First-principles data

Ru-Al compound RuAl in Pm-3m, cubic, isolated 1.12 nm thick (111) slab, 13-atomic-layer slab, Al termination on both surfaces, ordered F overlayer adsorbed on the upper one at a coverage of 6.5 atoms/nm², 300 K, current ∥ [1-21] | RPBE on rescaled r2SCAN geometries (remark: not checked against measurements) | Sharvin conductance per width GSh/W at a Fermi-level offset of -0.2 eV: 12.3 G₀/nm | Sharvin conductance per width GSh/W at a Fermi-level offset of -0.1 eV: 11.6 G₀/nm | Sharvin conductance per width GSh/W at a Fermi-level offset of +0.1 eV: 9.87 G₀/nm | Sharvin conductance per width GSh/W at a Fermi-level offset of +0.2 eV: 8.36 G₀/nm
HfN (hafnium nitride) in Fm-3m, cubic, isolated 2.93 nm thick (100) slab, 13-monolayer film, J ∥ [001], 300 K | PBEsol on rescaled r2SCAN geometries (remark: not checked against measurements) | ballistic conductance divided by width (Gb/W): 35.9 G₀/nm | ballistic conductance per unit cross-sectional area: 0.955 ×10¹⁵ S/m² | ratio of ballistic conductance per cross-sectional area to that of the bulk: 0.886 | electrical conductivity normalized to the bulk value for the same constant relaxation time: 0.802
TaSi2 (tantalum silicide) in P6222, hexagonal, isolated 1.61 nm thick (10-10) slab, 23-layer slab, Si-terminated on both sides, outermost Si–Si interlayer spacing 0.66 Å before relaxation, transport along [1-210] at 300 K | RPBE on rescaled r2SCAN geometries (remark: not checked against measurements) | Sharvin conductance per width GSh/W at a Fermi-level offset of -0.2 eV: 4.64 G₀/nm | Sharvin conductance per width GSh/W at a Fermi-level offset of -0.1 eV: 4.66 G₀/nm | Sharvin conductance per width GSh/W at a Fermi-level offset of +0.1 eV: 5.28 G₀/nm | Sharvin conductance per width GSh/W at a Fermi-level offset of +0.2 eV: 4.59 G₀/nm
Au-Al compound AuAl2 in Fm-3m, cubic, isolated 0.85 nm thick (110) slab, 4-monolayer film, J ∥ [001], 300 K | DFT (r2SCAN) (remark: not checked against measurements) | Sharvin conductance per width GSh/W at a Fermi-level offset of -0.2 eV: 8.22 G₀/nm | Sharvin conductance per width GSh/W at a Fermi-level offset of -0.1 eV: 7.38 G₀/nm | Sharvin conductance per width GSh/W at a Fermi-level offset of +0.1 eV: 7.94 G₀/nm | Sharvin conductance per width GSh/W at a Fermi-level offset of +0.2 eV: 7.54 G₀/nm
TaAs (tantalum arsenide) in I41md, tetragonal, isolated 2.93 nm thick (001) slab, Ta-terminated upper face, dissimilar lower face, 20 atomic layers, 300 K, current flow along the in-plane <100> axis of lower conductance | RPBE on rescaled r2SCAN geometries (remark: not checked against measurements) | ballistic conductance divided by width (Gb/W): 7.41 G₀/nm | ballistic conductance per unit cross-sectional area: 0.194 ×10¹⁵ S/m² | ratio of ballistic conductance per cross-sectional area to that of the bulk: 4.79 | electrical conductivity normalized to the bulk value for the same constant relaxation time: 3.38 | relative contribution of the majority spin channel to the total ballistic conductance: 48 %
HfSi2 (hafnium silicide) in Cmcm, orthorhombic, isolated 0.97 nm thick (010) slab, atomic layers: 6, termination: Si on Hf (both faces), unrelaxed first interlayer spacing: 2.10 Å, temperature: 300 K, current direction: [100] | PBEsol + non-self-consistent spin-orbit coupling on rescaled r2SCAN geometries (remark: not checked against measurements) | ballistic conductance divided by width (Gb/W): 10.1 G₀/nm | ballistic conductance per unit cross-sectional area: 0.812 ×10¹⁵ S/m² | ratio of ballistic conductance per cross-sectional area to that of the bulk: 2.20 | electrical conductivity normalized to the bulk value for the same constant relaxation time: 1.47
Cu-Al compound Cu3Al in Pmmn, orthorhombic, isolated 0.45 nm thick (001) slab, a shorter than b, 4 atomic layers, Al/Cu-terminated on both faces, cut 0.77 Å above the next Cu layer, 300 K, current along [100] | PBEsol on rescaled r2SCAN geometries (remark: not checked against measurements) | Sharvin conductance per width GSh/W at a Fermi-level offset of -0.2 eV: 6.41 G₀/nm | Sharvin conductance per width GSh/W at a Fermi-level offset of -0.1 eV: 6.86 G₀/nm | Sharvin conductance per width GSh/W at a Fermi-level offset of +0.1 eV: 7.07 G₀/nm | Sharvin conductance per width GSh/W at a Fermi-level offset of +0.2 eV: 7.19 G₀/nm
Ir in Fm-3m, cubic, isolated 3.11 nm thick (111) slab, slab of 14 atomic layers, ordered F adlayer (7.8 atoms/nm²) on the top surface, 300 K, transport along [10-1] | PBEsol on rescaled r2SCAN geometries (remark: not checked against measurements) | ballistic conductance divided by width (Gb/W): 59.9 G₀/nm | ballistic conductance per unit cross-sectional area: 1.50 ×10¹⁵ S/m² | ratio of ballistic conductance per cross-sectional area to that of the bulk: 0.733 | electrical conductivity normalized to the bulk value for the same constant relaxation time: 0.549 | fraction of the adsorbate-free film's ballistic conductance along the same lattice direction: 0.853
VSi2 (vanadium silicide) in P6222, hexagonal, isolated 0.41 nm thick (10-11) slab, 9-layer slab, Si-terminated on both sides, outermost Si–Si interlayer spacing 0.60 Å before relaxation, transport along [11-2-3] at 300 K | RPBE on rescaled r2SCAN geometries (remark: not checked against measurements) | Sharvin conductance per width GSh/W at a Fermi-level offset of -0.2 eV: 2.10 G₀/nm | Sharvin conductance per width GSh/W at a Fermi-level offset of -0.1 eV: 1.44 G₀/nm | Sharvin conductance per width GSh/W at a Fermi-level offset of +0.1 eV: 0.912 G₀/nm | Sharvin conductance per width GSh/W at a Fermi-level offset of +0.2 eV: 1.44 G₀/nm
Ni-Al compound Ni2Al3 in P-3m1, trigonal, isolated 0.8 nm thick (11-20) slab, 4-monolayer film, J ∥ [1-100], 300 K | RPBE on rescaled r2SCAN geometries (remark: not checked against measurements) | Sharvin conductance per width GSh/W at a Fermi-level offset of -0.2 eV: 7.19 G₀/nm | Sharvin conductance per width GSh/W at a Fermi-level offset of -0.1 eV: 6.69 G₀/nm | Sharvin conductance per width GSh/W at a Fermi-level offset of +0.1 eV: 7.56 G₀/nm | Sharvin conductance per width GSh/W at a Fermi-level offset of +0.2 eV: 7.48 G₀/nm
Co in P63/mmc, hexagonal, isolated 0.79 nm thick (0001) slab, slab of 4 atomic layers, ordered N adlayer (9.6 atoms/nm²) on the top surface, 300 K, transport along [11-20] | DFT (PBEsol) (remark: not checked against measurements; a lower magnetic state may have been missed) | ballistic conductance divided by width (Gb/W): 10.8 G₀/nm | ballistic conductance per unit cross-sectional area: 1.05 ×10¹⁵ S/m² | ratio of ballistic conductance per cross-sectional area to that of the bulk: 0.942 | electrical conductivity normalized to the bulk value for the same constant relaxation time: 0.612 | relative contribution of the majority spin channel to the total ballistic conductance: 40 % | fraction of the adsorbate-free film's ballistic conductance along the same lattice direction: 0.849
Ni in Fm-3m, cubic, isolated 0.4 nm thick (111) slab, 2-monolayer film, J ∥ [10-1], 300 K | DFT (PBEsol) (remark: not checked against measurements) | ballistic conductance divided by width (Gb/W): 8.82 G₀/nm | ballistic conductance per unit cross-sectional area: 1.71 ×10¹⁵ S/m² | ratio of ballistic conductance per cross-sectional area to that of the bulk: 0.898 | electrical conductivity normalized to the bulk value for the same constant relaxation time: 0.962 | relative contribution of the majority spin channel to the total ballistic conductance: 34 %
Al3Ti in I4/mmm, free-standing 2.97 nm thick (112) film, D022 structure, 13 atomic layers, 300 K, current along [1-10] | RPBE on rescaled r2SCAN geometries (remark: not checked against measurements; functionals differ widely on its moments) | Sharvin conductance per width GSh/W at a Fermi-level offset of -0.2 eV: 13.9 G₀/nm | Sharvin conductance per width GSh/W at a Fermi-level offset of -0.1 eV: 12.4 G₀/nm | Sharvin conductance per width GSh/W at a Fermi-level offset of +0.1 eV: 11.1 G₀/nm | Sharvin conductance per width GSh/W at a Fermi-level offset of +0.2 eV: 11.2 G₀/nm
Al-Ir compound Al3Ir in P63/mmc, hexagonal, isolated 0.46 nm thick (10-10) slab, thickness 4 atomic layers, two Al-terminated surfaces, T = 300 K, I ∥ [0001] | DFT (r2SCAN) (remark: not checked against measurements; partly reconstructed from the ideal cut) | Sharvin conductance per width GSh/W at a Fermi-level offset of -0.2 eV: 2.63 G₀/nm | Sharvin conductance per width GSh/W at a Fermi-level offset of -0.1 eV: 2.98 G₀/nm | Sharvin conductance per width GSh/W at a Fermi-level offset of +0.1 eV: 4.33 G₀/nm | Sharvin conductance per width GSh/W at a Fermi-level offset of +0.2 eV: 4.11 G₀/nm
Os-Al compound Os2Al3 in I4/mmm, tetragonal, isolated 1.76 nm thick (110) slab, 8-monolayer film, J ∥ [1-1-1], 300 K | DFT (r2SCAN) (remark: not checked against measurements) | Sharvin conductance per width GSh/W at a Fermi-level offset of -0.2 eV: 8.86 G₀/nm | Sharvin conductance per width GSh/W at a Fermi-level offset of -0.1 eV: 8.01 G₀/nm | Sharvin conductance per width GSh/W at a Fermi-level offset of +0.1 eV: 6.66 G₀/nm | Sharvin conductance per width GSh/W at a Fermi-level offset of +0.2 eV: 5.46 G₀/nm
TiAl in P4/mmm, free-standing 3.01 nm thick (111) film, indices of the four-atom cell, 13 atomic layers, 300 K, current along [1-10] | RPBE on rescaled r2SCAN geometries (remark: not checked against measurements; functionals differ widely on its moments) | ballistic conductance divided by width (Gb/W): 21.3 G₀/nm | ballistic conductance per unit cross-sectional area: 0.543 ×10¹⁵ S/m² | ratio of ballistic conductance per cross-sectional area to that of the bulk: 0.644 | electrical conductivity normalized to the bulk value for the same constant relaxation time: 0.495 | relative contribution of the majority spin channel to the total ballistic conductance: 50 %
Pd-Al compound Pd2Al3 in P-3m1, trigonal, isolated 1.03 nm thick (0001) slab, atomic layers: 10, termination: Al on Pd (both faces), unrelaxed first interlayer spacing: 1.02 Å, temperature: 300 K, current direction: [1-100] | PBEsol on rescaled r2SCAN geometries (remark: not checked against measurements) | ballistic conductance divided by width (Gb/W): 7.09 G₀/nm | ballistic conductance per unit cross-sectional area: 0.533 ×10¹⁵ S/m² | ratio of ballistic conductance per cross-sectional area to that of the bulk: 0.936 | electrical conductivity normalized to the bulk value for the same constant relaxation time: 0.985
Re in P63/mmc, hexagonal, isolated 0.42 nm thick (10-11) slab, 4 atomic layers, both surfaces Re-terminated and cleaved 0.35 Å above the next layer, T = 300 K, transport along [11-2-3] | RPBE on rescaled r2SCAN geometries (remark: not checked against measurements) | ballistic conductance divided by width (Gb/W): 4.93 G₀/nm | ballistic conductance per unit cross-sectional area: 0.900 ×10¹⁵ S/m² | ratio of ballistic conductance per cross-sectional area to that of the bulk: 0.652 | electrical conductivity normalized to the bulk value for the same constant relaxation time: 0.277
ScAl in Pm-3m, free-standing 1.19 nm thick (110) film, 5 atomic layers, 300 K, current along [001] | PBEsol on rescaled r2SCAN geometries (remark: not checked against measurements) | Sharvin conductance per width GSh/W at a Fermi-level offset of -0.2 eV: 5.03 G₀/nm | Sharvin conductance per width GSh/W at a Fermi-level offset of -0.1 eV: 5.52 G₀/nm | Sharvin conductance per width GSh/W at a Fermi-level offset of +0.1 eV: 7.04 G₀/nm | Sharvin conductance per width GSh/W at a Fermi-level offset of +0.2 eV: 7.30 G₀/nm
TiSi2 (titanium silicide) in Cmcm, orthorhombic, isolated 4.28 nm thick (010) slab, atomic layers: 31, termination: Si on Ti (both faces), unrelaxed first interlayer spacing: 1.99 Å, temperature: 300 K, current direction: [001] | RPBE on rescaled r2SCAN geometries (remark: not checked against measurements) | Sharvin conductance per width GSh/W at a Fermi-level offset of -0.2 eV: 23.0 G₀/nm | Sharvin conductance per width GSh/W at a Fermi-level offset of -0.1 eV: 22.7 G₀/nm | Sharvin conductance per width GSh/W at a Fermi-level offset of +0.1 eV: 21.5 G₀/nm | Sharvin conductance per width GSh/W at a Fermi-level offset of +0.2 eV: 22.1 G₀/nm
NbP (niobium phosphide) in I41md, tetragonal, isolated 0.66 nm thick (112) slab, thickness: 6 atomic layers, non-equivalent faces, top termination: Nb, top-side adsorbate: H (ordered, 3.4 atoms/nm²), T = 300 K, J ∥ [11-1] | PBEsol + non-self-consistent spin-orbit coupling on rescaled r2SCAN geometries (remark: not checked against measurements) | ballistic conductance divided by width (Gb/W): 1.96 G₀/nm | ballistic conductance per unit cross-sectional area: 0.233 ×10¹⁵ S/m² | ratio of ballistic conductance per cross-sectional area to that of the bulk: 6.62 | electrical conductivity normalized to the bulk value for the same constant relaxation time: 4.10
Al-Zr compound Al3Zr in I4/mmm, tetragonal, isolated 2.8 nm thick (001) slab, D0_23, 19-layer slab, both surfaces Al-terminated, cut 2.14 Å above the underlying Al/Zr layer, T = 300 K, transport along [110] | PBEsol + non-self-consistent spin-orbit coupling on rescaled r2SCAN geometries (remark: not checked against measurements) | ballistic conductance divided by width (Gb/W): 16.4 G₀/nm | ballistic conductance per unit cross-sectional area: 0.456 ×10¹⁵ S/m² | ratio of ballistic conductance per cross-sectional area to that of the bulk: 1.05 | electrical conductivity normalized to the bulk value for the same constant relaxation time: 0.951
Pt in Fm-3m, cubic, isolated 1.13 nm thick (111) slab, slab of 5 atomic layers, ordered F adlayer (7.5 atoms/nm²) on the top surface, 300 K, transport along [1-21] | DFT (PBEsol) (remark: not checked against measurements) | Sharvin conductance per width GSh/W at a Fermi-level offset of -0.2 eV: 23.2 G₀/nm | Sharvin conductance per width GSh/W at a Fermi-level offset of -0.1 eV: 23.1 G₀/nm | Sharvin conductance per width GSh/W at a Fermi-level offset of +0.1 eV: 19.5 G₀/nm | Sharvin conductance per width GSh/W at a Fermi-level offset of +0.2 eV: 17.1 G₀/nm
W2N (tungsten nitride) in I41/amd, tetragonal, isolated 0.38 nm thick (101) slab, 6 atomic layers thick, W termination on both surfaces, each cut 0.94 Å above the underlying N/W plane, T = 300 K, I ∥ [010] | PBEsol on rescaled r2SCAN geometries (remark: not checked against measurements) | ballistic conductance divided by width (Gb/W): 3.55 G₀/nm | ballistic conductance per unit cross-sectional area: 0.733 ×10¹⁵ S/m² | ratio of ballistic conductance per cross-sectional area to that of the bulk: 0.799 | electrical conductivity normalized to the bulk value for the same constant relaxation time: 0.371